Simulation summary

Hf₃Se (space group Cmcm), fixed Ti₃Se cell by HSEsol → density of states within about 0.2 eV of the Fermi energy 0.297 states/eV per atom